Computed values

compound & symmetry & case & functional & remark & result \\
\hline
gaseous Hf(NiPr2)(OMe)3 & - & name: (diisopropylamido)trimethoxohafnium & ωB97X-D3(BJ) & - & widest O–Hf–O angle 110 ° \\
lone Ni ad-atom on Fe(100) & - & - & r2SCAN+rVV10 & this method missed its lab check on barriers & hopping diffusion barrier E$_{hop}$ along the lowest-barrier direction 1.025 eV; E$_{a}$ for exchange with a surface atom 0.937 eV \\
monoclinic HfO$_{2}$ & - & complex formed by the O vacancy and W incorporated on the Hf sublattice (V$_\text{O}$–W$_\text{Hf}$), charge 0, spin 1, on the O site with 4 Hf at a mean 2.20 Å, about C1 symmetry, nucleus: W with 6 O at 2.06 to 2.19 Å, part of the defect and with the most spin & HSE06 hybrid DFT & transition-metal guests' couplings missed their lab check; much of the isotropic part may be the PAW potential's error; the PAW potential made test molecules' isotropic parts too large; the orbital term is left out, and may be large; the isotropic part lacks core polarization; in a test radical the isotropic part was over 25% off the all-electron value & ¹⁸³W isotropic hyperfine coupling constant -144 MHz \\
4H-SiC & - & Mo interstitial (Mo$_\text{i}$), 4H polytype, charge +3, spin 3/2, about C3v symmetry, nucleus: Mo with 6 C at 2.11 to 2.32 Å and 6 Si at 2.27 to 2.56 Å, part of the defect and with the most spin & PBEsol on HSE06 geometries & not checked against measurements; the ground state is unsure & C$_{Q}$(⁹⁵Mo) -1.33 MHz \\
reaction Si$_{2}$Cl$_{6}$* → SiCl$_{2}$SiCl$_{3}$* + Cl* on Si-terminated CoSi$_{2}$(111) precovered with 1.8 PF$_{3}$ per nm² & - & slab cell with a surface area of 1.12 nm² & rev-vdW-DF2 & this method missed its lab check on clean surfaces' barriers & activation energy (E$_{a}$) relative to the adsorbed reactant state 1.12 eV; energy of the activated complex relative to the reactant in the gas phase 0.50 eV; ΔΔE_TS (covered − clean, each vs. gas phase) 0.15 eV \\
InGaZnO4 & P2/m & W on In's site next to interstitial O, with its cations ordered, on the In site with 6 O neighbours at a mean 2.19 Å, net spin 0 μB at charge +3 and 1 μB at charge +2, in a metastable form at charge +3 & DD-r2SCAN & a lower electronic state was found; one charge is never the lowest (negative U); such barriers missed their lab check, and real ones can be far lower & electron capture barrier E$_{b}$ (classical, CCD, initial charge state q = +3) 0.17 eV; classical hole capture barrier at charge +2 from the configuration coordinate diagram 0.19 eV \\
HfZrO$_{4}$ & #7 & complex formed by the Zr vacancy and W incorporated on the Hf sublattice (V$_\text{Zr}$–W$_\text{Hf}$), polar orthorhombic phase, Hf and Zr in alternate (001) planes, charge 0, atom: W with 7 O at 1.77 to 2.21 Å, part of the defect & HSE06 ΔSCF on r2SCAN geometries & such values missed their lab check, which had only other elements & W 4f BE shift referenced to the tungsten-on-hafnium defect with charge +2 -0.48 eV \\
amorphous In-Zn-O with In:Zn = 5:1 & - & O atom (neighbours In at 2.05 Å (which has 5 O), In at 2.06 Å (5 O), In at 2.13 Å (6 O)), defect-free, melt-quenched sample 3 & r2SCAN meta-GGA & not checked against measurements; a learned potential made the glass & initial-state O 1s core-level binding energy shift relative to the O average in the defect-free film -0.37 eV \\
dissociation of adsorbed CO into C and O adatoms on Mo(110) with 6.2 preadsorbed I atoms per nm² & - & slab cell with a surface area of 1.12 nm² & rev-vdW-DF2 & this method missed its lab check on clean surfaces' barriers; the barrier may be too high, as the path starts above the reactants' lowest state; any barrier to entering the layer is left out & energy of the activated complex relative to the reactant in the gas phase -0.54 eV \\
amorphous indium gallium zinc oxide with an atomic ratio of In:Ga:Zn = 2:3:1 & - & O atom (bonded to 2 Ga and 1 Zn at 1.81 to 1.98 Å), defect-free, melt-quenched sample 6 & r2SCAN meta-GGA & such values missed their lab check; a learned potential made the glass & ¹⁷O quadrupole coupling C_Q (eQV_zz/h) 4.57 MHz; EFG asymmetry parameter η 0.51 \\
MFM capacitor at V = 0 (film: Pca21 Hf$_{0.5}$Zr$_{0.5}$O$_{2}$ (001), both electrodes: Mo (110)) & - & 8-cation-layer film, cation-ordered, strained bcc Mo electrodes matching the film, abrupt single domain, cubic fluorite taken as zero polarization, Pt in place of Mo in the top electrode's first plane, the top interface at the head of P & r2SCAN+rVV10 & not checked against measurements; an electrode reconstructed & P$_{z}$(film center)/P$_{z}$(bulk) 123 % \\
(0001)-oriented β-Si$_{3}$N$_{4}$ with 6.0 NH$_{2}$ and 6.0 NH surface species per nm² & - & band of the N-H stretch of hydrogen-bonded NH2 bonded to Hf and Si (the lower in wavenumber of 2 such; one mode per cell) at the reacting site before the step N-HfCl2(NH2)* + NH3 → N-HfCl(NH2)2* + HCl (earlier: HfCl4 binds at N-H and loses Cl as HCl, then NH3 replaces the grafted group's Cl with NH2, releasing HCl), 1.5 nm² per periodic cell & DFT (PBEsol) & not checked against measurements & IR intensity per cell with the field normal to the surface 17 km/mol \\
Ti$_{5}$Si$_{3}$ & #193 & Cl at a vacancy trap on the Si sublattice, Cl coordinated by 9 Ti and 2 Si, vacancy formation energy included, Cl from HCl releasing H$_{2}$, removed Si referenced to elemental Si & r2SCAN+rVV10 on rescaled r2SCAN geometries & not checked against measurements & energy of solution ΔE$_{sol}$ (ZPE not included) 2.19 eV; dissolution energy with r2SCAN zero-point correction 2.18 eV \\
Ni$_{2}$Al$_{3}$ & #164 & Ar interstitial (Ar$_\text{i}$), lowest-energy site, Ar coordinated by 4 Al and 1 Ni, host Al/Ni atoms pushed off their lattice sites & r2SCAN meta-GGA & - & smallest ħω of the three localized Ar modes in a rigid host lattice 21 meV; ħω_2 of Ar in the frozen host (ω$_{1}$ ≤ ω$_{2}$ ≤ ω$_{3}$) 26 meV; vibrational quantum hν of Ar in a rigid host (stiffest of three modes) 36 meV \\
amorphous Ga2O3 & - & O atom (bonded to 3 Ga; 2.99 Å from the defect) at an O vacancy holding one H (charge -1; as H on metal; the missing O was bonded to 3 Ga; nearest metals Ga at 1.5 Å, Ga at 1.7 Å, Ga at 2.0 Å, Ga at 3.1 Å and Ga at 3.3 Å) & r2SCAN meta-GGA & not checked against measurements; a learned potential made the glass; metals trap two of the electrons; without the cell's charged background, about 0.2 eV higher per unit of positive charge; with the core hole its sign may differ & initial-state O 1s core-level binding energy shift relative to the O average in the defect-free film 0.39 eV; ΔE$_{B}$(O 1s, initial state) with respect to the same site in the defect-free cell 0.03 eV \\
hydroxylated hexagonal La$_{2}$O$_{3}$(0001) at a coverage of 10.0 OH per nm² & - & band of the bend of OH bonded to three La (the highest in wavenumber of 4 such; one mode per cell) at the reacting site after the step O-H* + O-HfCl3* → (O)2HfCl2* + HCl (earlier: HfCl4 binds at O-H and loses Cl as HCl), 1.2 nm² per periodic cell & r2SCAN+rVV10 & not checked against measurements; one of several forms of this termination; the product may have lower forms & IR intensity per cell with the field normal to the surface 0.7 km/mol \\
clean alpha-Al$_{2}$O$_{3}$ (0001) & - & band of the antisymmetric Mo-F stretch of F bonded to Mo (one mode per cell) at the reacting site after the step MoF6 → MoF5* + F*, 1.4 nm² per periodic cell & DFT (PBEsol) & not checked against measurements; the product may have lower forms; less sure, as it couples to atoms that were held; rough, from few k-points & IR intensity per cell summed over both in-plane directions 230 km/mol \\
amorphous HfAl2O5 & - & one N2 molecule, at one cell's lowest site, centred 0.67 Å from the nearest atom of the undisturbed glass, closest contact N to Al 2.02 Å & rev-vdW-DF2 on r2SCAN+rVV10 geometries & not checked against measurements; a learned potential made the glass; bonds of the glass change; for the intact gas, which may also react with the glass & dissolution energy (referenced to the free gas, negative if favorable) 0.90 eV \\
hexagonal GaN & - & complex formed by Mn incorporated on the Ga sublattice and Mg incorporated on the Ga sublattice (Mn$_\text{Ga}$–Mg$_\text{Ga}$), energetically preferred configuration in each charge state & HSE06 hybrid DFT & not checked against measurements & minimum principal component of the elastic dipole tensor for q = 0 (positive = expansive) -0.8 eV; intermediate eigenvalue of the elastic dipole tensor in charge state 0 (positive for lattice expansion) 1.5 eV; largest eigenvalue of the defect force-dipole tensor at charge 0 (positive when the defect expands the lattice) 7.2 eV \\
solid Fe(C8H15N2O)2 (C8H15N2O has SMILES CC([O-])=C(C)N=NC(C)(C)C) & - & molecular crystal, space group P21, 6 formula units per primitive cell & r2SCAN+rVV10//rev-vdW-DF2 & the same calculation in rev-vdW-DF2 missed its lab check on differences between like compounds & ΔE$_{sub}$ (static, no vibrations) 133.8 kJ mol⁻¹; enthalpy of sublimation at 298 K, estimated as the static sublimation energy minus 2RT 128.9 kJ mol⁻¹ \\
amorphous SiO2 with 4.1 Si-CH3 per nm² & - & one impact of a neutral 15 eV Ar atom, incident along the normal, on a line that passes 0.98 Å from H 1.2 Å above the top and 1.54 Å from H 1.4 Å above the top, slab at 0 K, depths below the host's highest atom, negative above it & r2SCAN molecular dynamics & the total energy wasn't well conserved; one trajectory, not a mean; a learned potential made the glass & potential energy change at 49.3 fs 5.88 eV; potential energy change at 70.7 fs 8.50 eV; potential energy change at 167.8 fs 5.83 eV; potential energy change at 251.4 fs 5.78 eV; potential energy change at 341.1 fs 4.97 eV; potential energy change at 503.1 fs 3.71 eV \\
HCl* to Cl* + H* step over Si-terminated Mo$_{3}$Si(110) pre-covered by O at 11.8 per nm² & - & slab cell with a surface area of 1.35 nm² & harmonic transition-state theory on r2SCAN+rVV10//rev-vdW-DF2 & the same calculation in rev-vdW-DF2 missed its lab check on clean surfaces' barriers; the layer has a lower arrangement that the search missed; the surface itself rearranges & decadic logarithm of the reactive sticking coefficient at 300 °C in the absence of blocking by the layer -3.6 \\
InAlP$_{2}$ & #115 & N incorporated on the P sublattice (N$_\text{P}$) & r2SCAN with HSE06 band edges & a charge may not be stable & (0/-2) level relative to the valence band maximum 2.26 eV; (0/-2) level's depth below the conduction band minimum 0.00 eV \\
hydrogenated a-SiC containing 42 atom % H (Si$_{40}$C$_{44}$H$_{60}$ supercell) & - & reaction Si-C + CH3OH → Si-OCH3 + H-C of one molecule with one Si-C bond, at a 1.86 Å scissile bond chosen as representative, where the attacked silicon has 1 H and 3 C ligands and the leaving carbon binds 4 Si, its other bonds at 95°, 104° and 109° to this one & r2SCAN+rVV10 & not checked against measurements; the glass is a bond-switching model & E(pre-reaction complex) − E(empty glass) − E(free molecule) 0.42 eV \\
surface reaction N$_{2}$(ad) → 2 N(ad) on Rh(211) with coadsorbed NH (9.4 nm⁻²) & - & slab cell with a surface area of 1.07 nm² & optB88-vdW//rev-vdW-DF2 & the same calculation in rev-vdW-DF2 missed its lab check on clean surfaces' barriers; the barrier may be too high, as the path starts above the reactants' lowest state; the layer rearranges into a higher form than its reference, and a lower one may exist & activation energy (E$_{a}$) relative to the adsorbed reactant state 2.90 eV; energy of the activated complex relative to the reactant in the gas phase 2.58 eV; ΔΔE_TS (covered − clean, each vs. gas phase) 2.11 eV \\
amorphous indium gallium zinc oxide with an atomic ratio of In:Ga:Zn = 2:1:3 & - & Ga atom (bonded to 5 O at 1.90 to 2.14 Å), defect-free, melt-quenched sample 7 & r2SCAN meta-GGA & such values missed their lab check; a learned potential made the glass & quadrupole interaction constant C_Q of the ⁷¹Ga nucleus 19.6 MHz; EFG asymmetry parameter η 0.61 \\
monolayer of MoS2, then modified (S replaced by F: 2.9 per nm²) & - & recoil ejection of MoF from the surface, kick along the outward normal to the group MoF as a whole with ligands that it shared with its neighbours, which has 5 Mo-S and 1 F-Mo bonds to the surface and whose Mo lies 1.53 Å below the highest atom, 1.40 nm² cell at 0 K, one trajectory after a recoil of 14.24 eV & r2SCAN molecular dynamics & - & MoF height at 117.69 fs relative to its initial position 3.55 angstrom; MoF height at 142.1 fs relative to its initial position 4.06 angstrom; MoF height at 168.25 fs relative to its initial position 4.51 angstrom; MoF height at 204.14 fs relative to its initial position 5.01 angstrom; MoF height at 249.91 fs relative to its initial position 5.52 angstrom \\
In & #139 & bct structure, (011) plane sheared toward [11$\bar{1}$], with the other stresses relaxed & DFT (PBEsol) & in r2SCAN the structure is unstable, or nearly so, even before it's strained; so low a stress is rough, and there may be a later peak; the structure may change to another form before the highest stress & Cauchy shear stress τ under 28% shear deformation 0.63 GPa; Cauchy shear stress τ under 29.8% shear deformation 0.61 GPa; Cauchy shear stress τ under 31.5% shear deformation 0.11 GPa \\
CH$_{2}$CH$_{2}$I adsorbed on Ir(111) precovered with hexafluoroacetylacetonate at 1.9 per nm² & - & 1.61 nm² cell, hfac: hexafluoroacetylacetonate & rev-vdW-DF2 & this method missed its lab check on clean surfaces; the clean surface's cell may differ in width & ΔE$_{ads}$ relative to the clean surface (positive = weaker adsorption) 0.06 eV \\
monoclinic ZrO$_{2}$ & - & complex formed by the F interstitial and Cl incorporated on the O sublattice (F$_\text{i}$–Cl$_\text{O}$), charge +1, spin 1/2, on the O site with 3 Zr at a mean 2.09 Å, about C1 symmetry, nucleus: F with 3 Zr at 2.19 to 2.50 Å, 1 O at 2.40 Å and 1 Cl at 2.49 Å, part of the defect, 3.96 Å from the atom with the most spin & HSE06 hybrid DFT & this charge is never the stable one; in a test radical the isotropic part was over 25% off the all-electron value & principal value of A(¹⁹F) with the smallest magnitude -4.32 MHz; intermediate-magnitude principal value of the ¹⁹F hyperfine tensor -4.90 MHz; largest-magnitude principal value of the ¹⁹F hyperfine tensor 29.9 MHz; core contribution to the ¹⁹F Fermi-contact hyperfine coupling -6.86 MHz \\
Pd$_{2}$Si & #189 & B at a vacancy trap on the Si sublattice, energetically preferred inequivalent Si site, B surrounded by 9 Pd, with vacancy formation, μ(B) set by B$_{2}$H$_{6}$ giving off H$_{2}$, removed Si relative to the element & RPBE on rescaled r2SCAN geometries & not checked against measurements & energy of solution ΔE$_{sol}$ (ZPE not included) 1.88 eV; dissolution energy with r2SCAN zero-point correction 1.51 eV \\
OH⁻-mediated Si–Ge bond scission in the SiGe model cluster SiF$_{3}$-Ge(GeH$_{3}$)$_{3}$ in water & - & 3 additional explicit water molecules, 1 M etchant, associative mechanism & PBE0-D3(BJ)/SMD//B3LYP-D4 & this method missed its lab check & G(INT4) − G(separated reactants), bond broken, new group on the center, 25 °C -45.4 kJ mol⁻¹; free energy of the product complex with respect to the isolated reactants at 25 °C -127.8 kJ mol⁻¹ \\